{"compound": "strontium titanium trioxide", "space_group": "R-3c", "system": "La_{Sr} defect, in the growth that favours it most", "method": "r²SCAN with HSE06 band edges", "remark": "By its imaginary polar vibration the perfect crystal would distort at 0 K, and these numbers are for the undistorted form", "defect formation energy E^f for a mid-gap Fermi level [eV]": -1.56}
{"compound": "GdPtP", "space_group": "P-6m2", "system": "(10-10)-oriented surface, terminated by P over Gd and, on the other side, terminated by Pt over Gd", "method": "r²SCAN", "average surface formation energy [J/m2]": 1.72, "mean surface stress (fxx + fyy)/2 (tension positive) [N/m]": 2.5}
{"compound": "RbYO2", "space_group": "R-3m", "system": "O vacancy, in the growth that favours it most", "method": "r²SCAN with HSE06 band edges", "remark": "further charges may be stable", "defect formation energy E^f for a mid-gap Fermi level [eV]": 1.06}
{"compound": "yttrium orthoscandate", "space_group": "Ibca", "system": "V_{Sc} defect, site 8b at 0.25 0.25 0.25, in the growth that favours it most", "method": "r²SCAN with HSE06 band edges", "remark": "further charges may be stable", "E_f(q = +3, EF = E_VBM) [eV]": 3.71, "E_f(q = +2, EF = E_VBM) [eV]": 4.44, "E_f(q = +1, EF = E_VBM) [eV]": 5.17, "E_f(q = 0, EF = E_VBM) [eV]": 6.19, "E_f(q = -1, EF = E_VBM) [eV]": 7.24, "E_f(q = -2, EF = E_VBM) [eV]": 8.23}